Compound  Symmetry  Case  Method  Formation energy [eV]
trigonal InAlNSb  P3m1, #156  neutral missing N atom (VN), pure-element reservoirs, 36-atom supercell  r²SCAN  0.64